According to HSE06 at r²SCAN's lattice, Be on Ga's site next to a vacancy of As in CuAu-I ordered InGaAs2 (P-4m2) (In and Ga in alternate (001) planes (the real alloy is mostly random), charge +2, Cs symmetry, local vibrational mode: the 3rd highest of 3) has a harmonic mode frequency ω (64-site supercell, Brillouin zone sampled at one point) of 306 cm⁻¹.